{"formula": "Na2YAuCl6", "sg": "Fm-3m", "xc": "PBE", "average electron effective mass [m_e]": 0.39}
{"formula": "ordered Ge0.5Si0.5O2", "sg": "C2", "case": "uniaxially strained by -1% along [001]", "xc": "PBE+D3(BJ)", "average electron effective mass [m_e]": 0.65}
{"formula": "Y2Sc2InN5", "sg": "R3m", "case": "uniaxially strained by -1.5% along [0001]", "xc": "RPBE", "average electron effective mass [m_e]": 0.35}
{"formula": "Ag2La2Si3O10", "sg": "I4/mmm", "case": "constrained to the Na2La2Si3O10 lattice", "xc": "PBEsol", "average electron effective mass [m_e]": 0.54}
{"formula": "BiAlO3", "sg": "R3m", "case": "uniaxial [11-20] strain of +1.5%, laterally clamped", "xc": "PBE", "remark": "doubtful", "average electron effective mass [m_e]": 0.33}
{"formula": "InGaSe2", "sg": "R3m", "xc": "PBE+D3(BJ)", "average electron effective mass [m_e]": 0.08}
{"formula": "cubic HfO2", "sg": "Fm-3m", "xc": "LDA", "average electron effective mass [m_e]": 0.78}
{"formula": "ordered In0.25Ga0.75Se", "sg": "P3m1", "xc": "r²SCAN", "average electron effective mass [m_e]": 0.12}
{"formula": "Mg5ZnO6", "sg": "C2/m", "case": "uniaxially strained by -2.4% along [100]", "xc": "PBEsol", "average electron effective mass [m_e]": 0.33}
{"formula": "Zn2SiGeAs4", "sg": "Pc", "xc": "PBEsol", "average electron effective mass [m_e]": 0.25}
{"formula": "ScIn3O6", "sg": "R3", "xc": "LDA", "average electron effective mass [m_e]": 0.26}
{"formula": "BaAl2HfO6", "sg": "I-42m", "xc": "optB86b-vdW", "average electron effective mass [m_e]": 1.69}
{"formula": "Mg3NAs", "sg": "Pnma", "xc": "PBEsol", "remark": "doubtful: differences from other cells or methods may come from unequal k-meshes, smearings or other settings", "average electron effective mass [m_e]": 0.19}
{"formula": "Mg3Y2Bi4", "sg": "P-43m", "xc": "r²SCAN", "average electron effective mass [m_e]": 0.42}
{"formula": "In4AlGaSe3S3", "sg": "Cm", "case": "-1% biaxial strain in the (001) plane", "xc": "PBE+D3(BJ)", "remark": "doubtful", "average electron effective mass [m_e]": 0.26}
{"formula": "LiAgCl2", "sg": "I41/amd", "xc": "LDA", "average electron effective mass [m_e]": 0.37}
{"formula": "ZnBi2PbO6", "sg": "R3", "xc": "LDA", "average electron effective mass [m_e]": 2.56}
{"formula": "Na5LiF6", "sg": "C2/m", "case": "uniaxial [100] strain of -1.5%, laterally clamped", "xc": "PBE", "average electron effective mass [m_e]": 0.59}
{"formula": "Mg2ZrSnO6", "sg": "P4/mmm", "xc": "SCAN", "average electron effective mass [m_e]": 0.29}
{"formula": "Ga2AlN3", "sg": "P3m1", "case": "at 16 GPa", "xc": "GLLB-SC", "average electron effective mass [m_e]": 0.28}
{"formula": "MnPbCl6", "sg": "R3", "xc": "LDA", "average electron effective mass [m_e]": 1.20}
{"formula": "NbReS4", "case": "2D sheet", "xc": "PBE", "remark": "doubtful: the k-points may have missed a band edge, or a crossing of bands", "average electron effective mass [m_e]": 0.88}
{"formula": "GaAlO3", "sg": "Pmn21", "xc": "PBE+D3(BJ)", "average electron effective mass [m_e]": 0.38}
{"formula": "ZrSi2O6", "sg": "C2", "case": "uniaxially strained by +2% along [100]", "xc": "GLLB-SC", "average electron effective mass [m_e]": 0.68}
{"formula": "LuIn3O6", "sg": "R3", "xc": "PBE", "average electron effective mass [m_e]": 0.23}
{"formula": "SrBaMg4Sb4", "sg": "P2/m", "xc": "PBEsol+U", "remark": "doubtful", "average electron effective mass [m_e]": 0.29}
{"formula": "ZnTlGaO4", "sg": "R3m", "case": "uniaxially strained by +2% along [11-20]", "xc": "PBE", "average electron effective mass [m_e]": 0.11}
{"formula": "wurtzite BeS", "sg": "P63mc", "xc": "PBE", "average electron effective mass [m_e]": 0.43}
{"formula": "ordered HfS1.5Se0.5", "sg": "P3m1", "xc": "r²SCAN+rVV10", "average electron effective mass [m_e]": 0.60}
{"formula": "SrPbTi2O6", "sg": "Imm2", "case": "uniaxially strained by +3% along [001]", "xc": "PBE+U", "average electron effective mass [m_e]": 0.98}
{"formula": "Ba2SnTiO6", "sg": "P4/mmm", "case": "at 4 GPa", "xc": "r²SCAN", "remark": "doubtful", "average electron effective mass [m_e]": 0.71}
{"formula": "SrFe2P4O14", "sg": "P-1", "xc": "PBEsol", "remark": "not the ground state; doubtful", "average electron effective mass [m_e]": 6.64}